Simulation summary

Q: What does MACE-MPA-0 (machine-learned potential) give for Ti2CuNi3Al2 (space group P-4m2)?
A: The elastic stiffness coefficient c44 is 93.36 GPa, the Poisson's ratio from the Hill-averaged bulk and shear moduli is 0.334, the polycrystalline longitudinal elastic wave velocity vl is 6.012 km/s, the polycrystalline shear wave velocity is 3.005 km/s and the elastic Debye temperature θD is 427.3 K.

Task: estimate the Stillinger-Weber (force field) result for trigonal ordered Cd₀.₅Hg₀.₂₅Zn₀.₂₅S (space group P3m1, trigonal).
Answer: elastic stiffness coefficient c44 31.47 GPa, Poisson's ratio from the Hill-averaged bulk and shear moduli 0.290, polycrystalline longitudinal elastic wave velocity vl 4.710 km/s, polycrystalline shear wave velocity 2.559 km/s and elastic Debye temperature θD 296.7 K